Computed values

Within DFT-LDA, ZrCo2Si2 (space group I4/mmm) (compare: elements) is found to have a band gap calculated within the local density approximation of 0.00 eV.